α-quartz silica, (V_O + S_O) complex, charge -1, spin 1/2, about C1 symmetry, nucleus: Si with 3 O at 1.62 to 1.63 Å and 1 S at 2.07 Å, 3.59 Å from the atom with the most spin by PBEsol on HSE06 geometries (remark: a lower, rearranged state exists) => net spin on the atom (in its Voronoi cell) 0.011 electrons